Ba3Sr5Mg (space group Imm2) by TPSS (remark: doubtful: it includes the strain energy of another functional's geometry) => formation enthalpy 0.03 eV/atom
CsLiCl<sub>2</sub> (space group P4/nmm, #129) by r²SCAN => formation enthalpy -2.17 eV/atom
Sc3InN4 (space group C2/c) by PET-MAD-S 1.6 (machine-learned potential) => formation enthalpy -1.65 eV/atom
CdZn2STe2 (space group C222) by r²SCAN => formation enthalpy -0.47 eV/atom